DFT results

formula; space group; functional; Rashba contribution to the spin texture at the valence band edge (HSE06) [%]
TlTeS; P1, triclinic; HSE06 with spin-orbit coupling; 46